crystal; space group; system; method; remark; result
In2AlSb3; P3m1; (11-20) surface, 4.5 Å film; LDA; doubtful: it includes the strain energy of another functional's geometry; surface energy 0.51 J/m²
BaSr2Ti3O9; P-3m1, No. 164; -; rigid-ion Morse (force field); -; bulk modulus 166 GPa
NaLi3C2O6; C2/m, No. 12; -; GGA-PBEsol; -; electron effective mass 0.79 electron masses
MoC; -; (11-20) film, about 7 Å thick, with P for the outermost C; GGA-PBE; -; "mean distance to the nearest neighbour 2.219 Å; height between the outermost atoms 6.614 Å; distance from a replaced site to the nearest atom of the rest of the film 2.448 Å"
Sn2AsBr; Pmn2_1, No. 31; -; rev-vdW-DF2; without LO-TO splitting; highest zone-center phonon 205 cm⁻¹
ZnCd3Se4; I-42m; sheet, 5 layers; PBE+D3(BJ); -; ionization energy 5.75 eV
NaNO2; Imm2; (010) surface, 10.8 Å film; GGA-PBEsol; -; electron affinity 4.30 eV
HfTiS2Se2; P2/m; sheet, 2 layers; r2SCAN+D3(BJ); -; ionization energy 5.86 eV
AgCuAs2S2(100) slab; Pmn2_1, No. 31; t_film = 3.9 Å; LDA; doubtful: it includes the strain energy of another functional's geometry; surface energy 0.55 J/m²
L12 Pt3Mn(111) slab; -; t_film = 6.8 Å; RPBE; -; "density of states within about 0.2 eV of the Fermi level 1.045 states/eV per atom; spin polarisation near the Fermi level -8.95 %; largest spin moment on one atom 4.053 μB"
CrBr3; -; sheet; r²SCAN; -; ionization energy 6.86 eV
In2GaPAs2; P3m1; -; PET-OMat-S (machine-learned potential); -; "elastic constant C44 26.08 GPa; Poisson's ratio (Hill average) 0.272; Vickers hardness (empirical estimate) 4.332 GPa; longitudinal speed of sound in a polycrystal 4.291 km/s; transverse speed of sound in a polycrystal 2.400 km/s; elastic Debye temperature 266.2 K"